Simulation summary

MoS2, Br substituting for S in a sheet, 1 in 24; DFT (PBE) (remark: doubtful); net spin moment of the cell 0.929 μB